RuNiIr (#107)
functional: r2SCAN+rVV10
volume: 12.7 Å³ per atom

Zn3Se2Te (#119)
functional: SCAN
volume: 24.2 Å³ per atom